DFT results

* amorphous Al2SiO5, reaction Si-O + H2 → Si-H + H-O of one molecule with one Si-O bond, at one 1.61 Å bond picked for a low product, with the attacked Si bonded to 4 O, and the leaving O to 1 Si and 1 Al at an angle of 113° to the bond: r²SCAN on r²SCAN+rVV10 geometries (remark: the same calculation in r2SCAN+rVV10 missed its lab check on reaction energies; a learned potential made the glass; other bonds change too; the search is unsure in glasses with a metal) net reaction energy E_rxn (reference: molecule in vacuum and empty glass matrix, negative values favorable) 0.56 eV
* the aqueous cleavage of the Si-O bond of Si(OH)3-OSi(OH)3 (a cluster model of SiO2) by H3PO4, 2 further explicit waters, etchant at 1 mol/L, associative path: B3LYP-D4/C-PCM (remark: this method missed its lab check) Gibbs energy change at 25 °C on going from the structure at the foot of the ωB97M-V barrier to the one at its top 63.9 kJ/mol
* F⁻ attack on a GaCl2(H2O)-OGa(OH)2(H2O) cluster representing Ga2O3 with Ga–O bond rupture in aqueous medium, 3 additional explicit water molecules, 1 M etchant, pathway in which the metal first binds the incoming group: ωB97M-V/C-PCM//B3LYP-D4 (remark: this method missed its lab check; the change with temperature is unreliable; the metal has fewer neighbors than in many solids, so may react far more easily than its film; the metal may hold too few waters; ωB97M-V's barriers on metals are below measured ones; forms with a further bridge, which can be much lower, were left out) log₁₀(k_TST/s⁻¹) per bond (80 °C, [etchant] = 1 M) 9.3
* the reaction SiF4* → SiF3* + F* on Si-terminated NbSi2(10-12) precovered with 5.2 Cl per nm², 1.53 nm² cell: harmonic transition-state theory on optB88-vdW//rev-vdW-DF2 (remark: the same calculation in rev-vdW-DF2 missed its lab check on clean surfaces' barriers) log10 kf(200 °C) in s⁻¹ 0.1, log10 kf(300 °C) in s⁻¹ 2.2, log10 kf(400 °C) in s⁻¹ 3.6, log10 of the reverse rate constant in s⁻¹ at 300 °C, per site at unit coverages -0.4, base-10 logarithm of the reaction probability per incident gas molecule at 300 °C, if not blocked by the layer -10.1
* non-crystalline Sc2O3, one N2 molecule: PBE0-D3(BJ) on r²SCAN+rVV10 geometries (remark: not checked against measurements; a learned potential made the glass; for the intact gas, which may also react with the glass; in some cells a lower path may be missing, or the gas is partly an ion, which semilocal DFT favours, or one of the path's saddles is unconfirmed, so the barrier may be too low) overall permeation barrier along the optimal minimum-energy path (MEP) through the glass, referenced to the isolated gas species (5-cell median) 4.41 eV, median percolation barrier for diffusion through 5 glass cells, each measured from its deepest site 2.85 eV
* a shorted capacitor of polar (Pca21) Hf0.5Zr0.5O2 (111) between Rh(111) electrodes, 6 cation planes thick, ordered alloy, fcc Rh strained to fit the film, abrupt single-domain model, polarization counted from cubic fluorite, with 1/2 O removed and 1/2 F added for each outermost cation at its top interface: RPBE on r²SCAN+rVV10 geometries (remark: not checked against measurements) shift in the average of the top and bottom electron barriers on switching the polarization from down to up 0.05 eV, energy per unit area for upward polarization relative to downward 0.11 J m⁻²
* clean Cu(100), surface Cu atom (bonded to 8 Cu, and to Cl and W of the adsorbate; 0.1 Å above the adsorbate-free surface's top heavy atom; one of 2 alike) beside the adsorbed product of the step WCl5 → WCl4* + Cl*, at a coverage of 0.99/nm²: r²SCAN+rVV10 (remark: may be in another magnetic state; the product may have lower forms) minimum bond distance r_min(Cu–Cu) 2.51 Å, max. Cu-Cu bond distance 2.59 Å, length of the Cu-Cl bond to the adsorbed species 2.33 Å, length of the Cu-W bond to the adsorbed species 3.09 Å
* clean Mo(110), Mo atom (bonded to 4 N, and to 2 Mo of the surface) of intact adsorbed Mo(NtBu)2(NMe2)2, at a coverage of 0.65/nm²: RPBE ΔSCF on r²SCAN+rVV10 geometries (remark: its lab check passed, but had no case like this; at best metastable, as a reacted form is lower; less sure for a transition metal in a compound) Mo 3d5/2 core-level binding energy relative to EF (calibrated against one experimental peak) 228.17 eV, binding energy offset of the molybdenum 3d5/2 photoemission peak from the substrate's own peak 0.28 eV
* WHBr4 + SiH4 → WH2Br3 + SiH3Br (gas-phase ligand exchange): transition-state theory with Eckart tunneling on r²SCAN-D4//ωB97X-D3(BJ) (ωB97X-V for some structures) (remark: not checked against measurements; strong spin-orbit coupling is left out) common logarithm of the high-pressure limiting rate coefficient in cm³ molecule⁻¹ s⁻¹ at 100 °C -21.1, common logarithm of the high-pressure limiting rate coefficient in cm³ molecule⁻¹ s⁻¹ at 200 °C -19.5, common logarithm of the high-pressure limiting rate coefficient in cm³ molecule⁻¹ s⁻¹ at 300 °C -18.4, common logarithm of the high-pressure limiting rate coefficient in cm³ molecule⁻¹ s⁻¹ at 400 °C -17.6
* gaseous Cr(CO)4(PMe3), name: tetracarbonyl(trimethylphosphine)chromium: B2GP-PLYP-D3(BJ)//ωB97X-D3(BJ) (remark: not checked against measurements; the double hybrid and the other functionals disagree; spin-contaminated) vertical electron affinity (VEA) 0.39 eV
* [Pt(NO3)(OH)3(H2O)2] species in an aqueous medium, octahedral, singlet, ligand bound by 1 O; ligand, in any protonation state: nitrate: ωB97M-V/SMD//B3LYP-D4 with 12 explicit outer waters total charge on the outer waters from IAO population analysis 0.02 e
* regular Si-O bond near the interface of SiO2 on Si0.75Ge0.25(001) strained to Si, 0.8 Å into the amorphous SiO2 from interface 1, total charge 0, reaction: among the atoms of Si-O + HCl, a step that breaks Cl-H and forms Si-Cl and O-H: r²SCAN+rVV10 (remark: one path at one site in one model; a more direct path may be much lower; not checked against measurements) TS energy referenced to the separated reactants, neutral site and gas-phase HCl 1.57 eV
* cubic ordered Mg0.75Cd0.25Te in P-43m, no. 215, Rh atom occupying a Mg lattice site, alloy with ordered site occupancies: DD-RSH-CAM highest stable charge state 1 e, minimum stable charge q_min -1 e
* initially bare Ge(100), with buckled dimers (p(2×2)), then modified (added HCl: 1.6 per nm²), recoil ejection of Cl from the surface, kick along the outward normal to the Cl atom, which has 1 Cl-Ge bond to the surface and is outermost, 1.28 nm² cell at 0 K, one trajectory after a recoil of 4.036 eV: r²SCAN molecular dynamics maximum force opposing ejection of the Cl atom 2.17 eV/Å, Cl rise at F_max 0.58 Å, off-normal flight angle at the point of Cl escape 18 °, parallel kinetic energy E∥ of Cl on clearing the surface 0.06 eV, slab kinetic energy at the moment of Cl escape 0.13 eV, largest slab-atom displacement at the moment the ejected Cl comes clear 0.39 Å
* the reaction Ni(CO)4* → Ni(CO)3* + CO* on Al/Ni-terminated NiAl(110) precovered with 4.3 CO per nm², 0.94 nm² cell: RPBE//rev-vdW-DF2 (remark: an adsorbed state may be short-lived; it may split as it lands; the reactant is unbound in this method, so this means little) forward barrier Ea,fwd, referenced to the adsorbed reactant 0.01 eV
* cubic Pb in Fm-3m, no. 225, brittle cleavage parallel to the (111) crystallographic plane, cleaved between atomic layers spaced 2.88 Å apart: DFT (r2SCAN) dangling-bond density of the as-cut surface 27.8 per nm², longitudinal modulus along the plane normal 67 GPa
* bare Pt(111), ordered monolayer of the amine C18H39N (R-NH2 → RNH2*, R = octadecyl): rev-vdW-DF2 (remark: not checked against measurements; a small difference, which magnifies errors) differential reaction energy per molecule from 3.75 to 4.28 molecules/nm² (negative = favorable) -1.7 eV, differential reaction energy per molecule from 4.28 to 5.00 molecules/nm² (negative = favorable) -1.3 eV
* 2H-WS2, Ti atom occupying a W lattice site, 2H polytype, at the measured lattice, charge 0, atom: S with 2 W at 2.39 Å and 1 Ti at 2.40 Å, 2.4 Å from the defect: DFT (r2SCAN) ground-state partial charge on sulfur from Bader analysis -0.74 e
* Si, defect pair of a substitutional S impurity and Ni at an interstitial site, global-minimum configuration found for each charge state: hybrid DFT (HSE06) hydrostatic strain-induced shift in formation energy for charge state q = 0 at ΔV/V = -1.5% 25 meV, hydrostatic strain-induced shift in formation energy for charge state q = 0 at ΔV/V = +1.5% -29 meV, change in defect formation energy at -2% biaxial strain in the (001) plane, most favorable orientation, charge state 0 -102 meV, change in defect formation energy at +2% biaxial strain in the (001) plane, most favorable orientation, charge state 0 -269 meV, E_form(ε = -1%) − E_form(ε = 0), uniaxial σ ∥ [110], q = 0, lowest-energy orientation -40 meV, E_form(ε = +1%) − E_form(ε = 0), uniaxial σ ∥ [110], q = 0, lowest-energy orientation -157 meV
* normal spinel MgAl2O4, W atom occupying an Al lattice site: r²SCAN with HSE06 band edges ZPL (h⁺ capture at q = 0) 4.05 eV, reorganisation energy λ for hole capture by a centre of charge 0 1.23 eV, mean phonon energy of the q → q + 1 hole-capture transition with q = 0 81 meV, lower bound on the Huang–Rhys factor S for hole capture in charge state 0 15.2, classical hole capture barrier (q = 0) 1.60 eV, luminescence band width at 300 K for capture of a hole by the defect with charge 0 0.78 eV
* reaction Al(EtCp)I2* → AlI2* + (EtCp)* on Al-terminated Ni2Al3(10-11): harmonic transition-state theory on optB88-vdW//rev-vdW-DF2 (remark: the same calculation in rev-vdW-DF2 missed its lab check on barriers; an adsorbate's ring lies on the surface, and has nearly left its metal) log10 kf(200 °C) in s⁻¹ 5.7, log10 kf(300 °C) in s⁻¹ 6.9, log10 kf(400 °C) in s⁻¹ 7.7
* Si-doped rocksalt Zn0.67Mg0.33O with Si on 2.08% of cation sites and charge-compensating cation vacancies on 2.08%, σ = 0, single SQS configuration, Zn30Mg16SiO48: DFT (r2SCAN) (remark: not checked against measurements) a lattice parameter 4.238 Å
* rhombohedral LaAlO3 in R-3c, N on O's site, net spin 1 μB at charge +4 and 0 μB at charge +3: DD-r²SCAN + one-dimensional multiphonon theory with HSE06 coupling (remark: it has rearranged away from the named sites; the repulsion is overstated; such values missed their lab check badly, and real capture can be far faster) direct MPE hole capture cross section at 300 K (initial charge +3) 3.6e-20 cm²
* monoclinic ZrO2, defect pair of a Ga atom occupying a Zr lattice site and a N atom occupying an O lattice site, charge +3, spin 1/2, on the O site with 3 Zr at a mean 2.09 Å, about C1 symmetry, nucleus: O with 1 N at 1.35 Å and 2 Zr at 2.19 to 2.31 Å, 1.35 Å from the atom with the most spin: hybrid DFT (HSE06) l = 1 component of the spin population in the atom's PAW sphere 0.085 electrons
* hexagonal TaN in P-62m, no. 189, Fe atom occupying a Ta lattice site, lowest-energy inequivalent site, rich limits bounded by the elemental phases or spontaneous vacancy formation, competing compounds not considered: RPBE on r²SCAN geometries (remark: not checked against measurements; may not be converged with the cell's size) solution energy of Fe under Ta-rich conditions, relative to bulk Fe 2.27 eV, solution energy of Fe under N-rich conditions, relative to bulk Fe 0.30 eV
* monoclinic HfO2 in P2_1/c, no. 14, defect pair of an In atom occupying a Hf lattice site and a Nb atom occupying a Hf lattice site, charge +1, spin 1/2, about C1 symmetry, nucleus: Hf with 7 O at 2.04 to 2.20 Å, 2.14 Å from the atom with the most spin: r²SCAN on HSE06 geometries net spin within the atom's Voronoi cell -0.015 electrons
* a-Ga-Zn-O (cation ratio Ga:Zn = 2:1), O atom (bonded to 2 Ga and 1 Zn at 1.82 to 2.05 Å) (the lower in coupling of 2 such), defect-free quenched configuration #4: r²SCAN with semicore states (remark: such values missed their lab check; a learned potential made the glass) ¹⁷O quadrupole coupling constant (C_Q) 4.92 MHz
* rutile TiO2 in P4_2/mnm, no. 136, Fe atom occupying a Ti lattice site, charge -1, spin 5/2, about D2h symmetry, nucleus: O with 2 Ti at 1.90 to 1.92 Å and 1 Fe at 2.00 Å, 2.0 Å from the atom with the most spin, mean of 4 alike: hybrid DFT (HSE06) principal component of A(¹⁷O) with the smallest absolute value -7.99 MHz, ¹⁷O A-tensor eigenvalue of intermediate magnitude -9.15 MHz, largest-magnitude principal value of the ¹⁷O hyperfine tensor -15.4 MHz, core contribution to the ¹⁷O Fermi contact term 2.81 MHz
* sapphire (Al2O3), Cd atom occupying an Al lattice site, charge 0, spin 1/2, about C1 symmetry, nucleus: O with 3 Al at 1.82 to 1.95 Å and 1 Cd at 2.23 Å, 2.67 Å from the atom with the most spin: r²SCAN on HSE06 geometries net spin within the atom's Voronoi cell 0.055 electrons
* substrate-free HfO2 film 6 cation layers thick, cut parallel to the (001) plane of the monoclinic P21/c crystal, (2×1) surface supercell, unpassivated, 2 Dy_Hf + 1 V_O per 53 Å², dopants in the central layers: r²SCAN+rVV10 (remark: not checked against measurements) layer-resolved mean bond-vector change on doping, cation layer 1 from either surface, face-averaged 0.06 Å, layer-resolved mean bond-vector change on doping, cation layer 2 from either surface, face-averaged 0.11 Å, layer-resolved mean bond-vector change on doping, cation layer 3 from either surface, face-averaged 0.31 Å
* SiH3Cl on Si-terminated MnP-type RhSi(011) (cell axes b < a < c) pre-covered with 8.8 Cl/nm², periodic surface cell of 1.58 square nanometres: optB88-vdW//rev-vdW-DF2 (remark: the same calculation in rev-vdW-DF2 missed its lab check on clean surfaces; an adsorbed state may be short-lived; it binds differently on the clean surface) adsorption energy penalty vs. the clean surface (positive = weaker binding) 0.18 eV
* Rh(cyclo[CCHCHCHCH]) adsorbed on Al/Rh-terminated RhAl(110) precovered with 3.0 Cl per nm², periodic surface cell of 1.01 square nanometres: RPBE//rev-vdW-DF2 (remark: the same calculation in rev-vdW-DF2 missed its lab check on clean surfaces) formation energy relative to Rh(s), CH4(g) and H2(g) 7.55 eV